Computed values

## amorphous Zn2SiO4, reaction Zn-O + H2 → Zn-H + H-O of one molecule with one Zn-O bond, at one 1.94 Å bond picked as typical, with the attacked Zn bonded to 4 O, and the leaving O to 1 Si and 2 Zn at angles of 101° and 134° to the bond, before the molecule comes
r2SCAN+rVV10 results
remark: a learned potential made the glass
net charge on the attacked Zn by Bader partitioning: 1.35 e
Bader charge of the leaving oxygen: -1.47 e